When WAl4 (space group Cm) (r2SCAN structure, axes c < a < b) is calculated with LAK, the vF (Fermi-surface average) is 3.77 ×10⁵ m/s. When calcium-doped HfO2, antipolar orthorhombic phase (Pbca), 3.12% of cation sites doped, 1.56% of oxygen sites vacant as compensation (clamped to the polar phase's (001) plane at -2% biaxial strain, in its own lowest orientation, one quasi-random Hf31CaO63 cell) is calculated with r²SCAN+rVV10, the effective coordination number (ECN) of Ca is 6.0, the d_mean(Ca), bond length is 2.300 Å, the effective coordination number (ECN) of Hf is 6.7, the d_mean(Hf), bond length is 2.129 Å, the effective coordination number (ECN) of O is 3.4 and the d_mean(O), bond length is 2.130 Å. When an O atom (bonded to 1 In and 2 Zn; 3.36 Å from the defect) at interstitial H (charge -1; as a hydroxyl; nearest metals Zn at 2.4 Å, Zn at 2.7 Å, In at 2.7 Å, In at 2.7 Å and In at 2.8 Å) in amorphous In-Ga-Zn-O (In:Ga:Zn = 1:3:6) is calculated with LAK on r²SCAN geometries (remark: such values missed their lab check; a learned potential made the glass; metals trap two of the electrons, and in HSE06 such forms are almost never as stable as charge +1; includes a lasting rearrangement of the glass), the ¹⁷O quadrupolar coupling constant C_Q is 5.00 MHz. When the gas-phase ion-pair formation e⁻ + RuH2F2 → RuHF2⁺ + H⁻ + e⁻ is calculated with ωB97M-V//ωB97X-D3(BJ) (remark: not checked against measurements), the thermochemical threshold at 0 K is 12.18 eV. When the gas-phase dissociation CH2NMe2 → CH3N(CH)CH3 + H (parent molecule: dimethylaminomethyl radical) is calculated with ωB97M-V//ωB97X-D3(BJ) (remark: not checked against measurements), the BDE at 0 K is 2.97 eV. We ran rev-vdW-DF2//r²SCAN+rVV10 on the reaction [C6H13S]* + Ru(tmm)(CO)3 → [C6H13S]Ru(tmm)(CO)2* + CO (Ru(tmm)(CO)3 = tricarbonyl(trimethylenemethane)ruthenium) at a full inhibitor layer of hexanethiol (bound by HexSH → C6H13S* + ½ H2; 5.6 per nm²) on clean TiN(100) surface (1.78 nm² cell) (remark: not checked against measurements; from a constrained structure, not a true saddle; its electronic state is in doubt) and found that its activation barrier from the adsorbed state is 6.95 eV. When a C atom (in C7H5CoO2; bonded to O and Co) of reacted CoCp(CO)2 (inserted into a surface Si-O bond) on dehydrated amorphous SiO2 surface exposing strained silicon atoms and bearing 1.4 free OH groups per square nanometer (coverage 0.69 per nm²) is calculated with r²SCAN on r²SCAN+rVV10 geometries (remark: one small patch, and a learned potential made the glass; the surface is metastable, as it has a lower form; other products may be lower), the Bader effective charge of carbon in the ground state is 0.99 e. We ran B2GP-PLYP-D3(BJ)//ωB97X-D3(BJ) on the gas-phase electron-impact dissociative ionization e + WCl2 → WCl⁺ + Cl + 2e (remark: not checked against measurements; a ground state's spin is unsure) and found that its thermochemical threshold at 0 K is 12.43 eV. When the gas-phase dissociative ionization e⁻ + C3H6 → allyl⁺ + H + 2 e⁻ (parent molecule: propene, allyl: allyl radical) is calculated with B2GP-PLYP-D3(BJ)//ωB97X-D3(BJ) (remark: this method's mean absolute error is over its lab check's limit), the thermochemical threshold at 0 K is 11.62 eV. When a perfect crystal of fcc Cu (pulled normal to (210) at 0 K with the lateral lattice held and no shear, in its smallest cell, which allows no slip, tension positive) is calculated with DFT-PBEsol, the axial stress at an applied strain of 0% is 0.1 GPa, the axial stress at an applied strain of 3% is 6.1 GPa, the axial stress at an applied strain of 6% is 10.9 GPa, the axial stress at an applied strain of 9% is 14.7 GPa, the axial stress at an applied strain of 12% is 17.7 GPa and the axial stress at an applied strain of 15% is 19.8 GPa. When the reaction [C6H6N]* + MoCl5 → Cl* + [C6H6N]MoCl4 at a full inhibitor layer of aniline (bound by aniline + OH* → C6H6N* + H2O; 4.5 per nm²), less one molecule per cell, on a-Al2O3 slab with 7.2 surface OH per nm² (1.11 nm² cell, gas at 10 Pa) is calculated with transition-state theory on HSE06-D3(BJ)//r²SCAN+rVV10 (remark: not checked against measurements; from a constrained structure, not a true saddle; one patch of a glass that a learned potential made; the slab has a lower form; with estimated vibrations), the Arrhenius activation energy at 400 °C, relative to the adsorbed state is 0.02 eV, the decadic logarithm of the rate coefficient in s⁻¹ for reaction out of the adsorbed state at 400 °C is 10.2 and the log10 γ (γ = reaction probability per collision) at 400 °C is -1.9. When the exit-channel complex of the gas-phase AlF3 + AlH3 → AlHF2 + AlH2F ligand exchange (singlet) is calculated with ωB97X-D3(BJ), the Al–F separation for the bond that undergoes scission in the reaction is 1.81 Å, the Mayer bond order of the Al–F bond broken in the reaction is 0.61, the Al–H separation for the bond that undergoes scission in the reaction is 3.84 Å, the Mayer bond order of the Al–H bond broken in the reaction is 0.00, the Al–H distance (bond formed in the reaction) is 1.56 Å and the Mayer bond order of the new Al–H bond made by the reaction is 0.97. We ran ωB97M-V//PBE0-D3(BJ) on gaseous CoCl2(CO) (remark: a ground state's spin is unsure) and found that its spin-state splitting EBS-doublet − E_quartet is 52.8 kJ mol⁻¹. When a Zn atom (bonded to 4 O; 3.68 Å from the defect) at interstitial H (charge -1; as H on metal; nearest metals Zn at 1.6 Å, Zn at 1.8 Å, Zn at 1.9 Å, Zn at 3.3 Å and Zn at 3.4 Å) in a-Ga-Zn-O (cation ratio Ga:Zn = 1:5) is calculated with HSE06 on r²SCAN geometries (remark: such values missed their lab check; a learned potential made the glass; usually not the lowest form at this charge), the electric quadrupole interaction constant C_Q(⁶⁷Zn) is -18.0 MHz. We ran ωB97M-V//ωB97X-D3(BJ) on the gas-phase dissociation Se(OH)(OiPr)⁻ → Se(OH)⁻ + OiPr (remark: not checked against measurements) and found that its energy change on dissociation at 0 K is 1.48 eV. When the point defect Ti_{i} in β-Si3N4 (space group P6_3/m) (charge +1, spin 3/2, about S6 symmetry, nucleus: Si with 4 N at 1.73 to 1.74 Å, 5.75 Å from the atom with the most spin, mean of 6 alike) is calculated with DD-PBE0 on HSE06 geometries, the Voronoi spin population of the atom is 0.001 electrons. We ran ωB97M-V/SMD//B3LYP-D4 on the third intermediate in the aqueous cleavage of the Si-N bond of Si(NH2)2(OH)-NHSiH3 (a cluster model of silicon nitride) by HF with HCl (3 further explicit waters, etchant at 1 mol/L, its parts already together, associative path; at this point: adduct) and found that its Wiberg index of the scissile Si–N bond to the leaving group is 0.62, its IAO-derived charge of the silicon center is 1.80 e, its q_IAO(leaving N) is -1.17 e and its Wiberg index of the Si–F bond just formed is 0.49. We ran optB88-vdW//rev-vdW-DF2 on an atom of carbon bound to the Si termination of TiSi(210) (axes chosen so that b < c < a) (remark: the same calculation in rev-vdW-DF2 missed its lab check; the surface itself rearranges) and found that its ΔE_form (ref. CH4(g) and H2(g)) is 2.09 eV. When the gas-phase dissociation 4-MeC6H4NH2⁺ → C6H6N⁺ (SMILES Nc1cc[c]cc1) + CH3 (parent molecule: 4-methylaniline) is calculated with ωB97M-V//ωB97X-D3(BJ) (remark: not checked against measurements), the energy change on dissociation at 0 K is 4.73 eV. We ran PBE0-D3(BJ) on the gas-phase reaction AsH2(OtBu) → AsH2(OH) + Me2C=CH2 (remark: not checked against measurements) and found that its ΔH(298 K) of reaction is 67.5 kJ mol⁻¹ and its reaction entropy change at 298 K, 1 bar is 171 J/(mol K). When H_i in a-In-Ga-O (In:Ga = 1:2) (mean over sites) is calculated with DFT-HSE06 (remark: a learned potential made the glass; probably too shallow; leaves out levels buried in the valence band, so may be too shallow), the filled H KS level vs. CBM, -1 charge state is -2.43 eV. When C penetration into Ru(10-10) (1.4 C atoms/nm², from its most stable site on the surface to that up to 2.15 Å deep) is calculated with BEEF-vdW on rescaled rev-vdW-DF2 geometries (remark: a lower route may have been missed), the energy barrier for the entire pathway, neglecting zero-point vibrational energy is 0.84 eV. We ran RPBE ΔSCF on r²SCAN+rVV10 geometries on a Zn atom (bonded to 4 O) of gaseous bis(acetylacetonato)zinc (Zn(acac)2) (isolated molecule) (remark: its lab check passed, but lacked some of these elements; its calibration, in a metal, may not carry over) and found that its vacuum-referenced Zn 2p3/2 core-level binding energy calibrated against one experimental peak is 1026.91 eV. We ran a mean-field microkinetic model on RPBE//rev-vdW-DF2 (worse than guessing on published processes) on thermal ALD of Rh on Rh(211) from Rh(C2H4)2Cp, then HCOOH (doses: 10 Pa for 2 s then 100 Pa for 10 s, with 5 s purges) (remark: this model missed its lab check; every site acts as a step edge in the model; the precursor already loosens a ligand as it lands; the model has no sink for the precursor's carbon, so any that stays limits growth) and found that its minimum temperature of the ALD window, scanned from 50 to 400 °C is 250 °C.